| compound | symmetry | method | net spin moment [μB per atom] |
|---|---|---|---|
| CrPt₆Ga | P4/mmm, #123 | OFR2 | 0.3 |
| Co₄PtPd₄ | I4/mmm, #139 | GAM | 1.0 |